Simulation summary

RuO₂ on O/Ru(0001) at an O precoverage of 3.9 atoms/nm² (supercell area of 1.02 nm²) was studied in rev-vdW-DF2 (remark: this method missed its lab check on clean surfaces; the layer rearranges into a higher form than its reference, and a lower one may exist), where its adsorption energy E_ads (negative = bound) equals -4.35 eV and its change in adsorption energy relative to the clean surface (positive = weaker binding) equals 0.68 eV.

Within GGA-PBEsol, the band of the rock of SiH3 bonded to Si (mixed with the rock of SiH2 bonded to two Si; 2 modes per cell) at the reacting site before the step Si2H5* → SiH* + SiH4(g) (at two bonded surface atoms (Si-Si2H5 and Si-H)) on otherwise H-covered Si(110) (1.3 nm² cell) (remark: not checked against measurements) is found to have an IR intensity per cell with the field normal to the surface of 14 km/mol.

Within PBEsol on rescaled r2SCAN geometries, a freestanding 3.96-nm-thick (110)-oriented thin film of Al₂Cu [I4/mcm, #140] (37 atomic planes, both surfaces truncated at the Al plane 1.35 Å above the next Al plane, current in the [001] direction at 300 K) (remark: not checked against measurements) is found to have a Sharvin conductance per width GSh/W at a Fermi-level offset of -0.2 eV of 42.1 G₀/nm, a Sharvin conductance per width GSh/W at a Fermi-level offset of -0.1 eV of 43.4 G₀/nm, a Sharvin conductance per width GSh/W at a Fermi-level offset of +0.1 eV of 45.0 G₀/nm and a Sharvin conductance per width GSh/W at a Fermi-level offset of +0.2 eV of 44.7 G₀/nm.

WCl₅ on an initially clean (100) surface of TiN (intact molecule, surface coverage 0.86 nm^-2) was studied in vdW-DF2, where its length of the shortest adsorbate-to-surface W-N bond equals 2.18 Å.